Simulation summary

crystal; symmetry; method; result
Al2CuIr; P6_3mc; optB88-vdW; density of states within about 0.2 eV of the Fermi energy 0.429 states/eV per atom
SrCaHfIrO6; I-4; PBEsol; "density of states within about 0.2 eV of the Fermi energy 0.441 states/eV per atom; spin polarization P close to the Fermi level -47.88 %; largest local spin magnetic moment μ_spin 0.528 Bohr magnetons"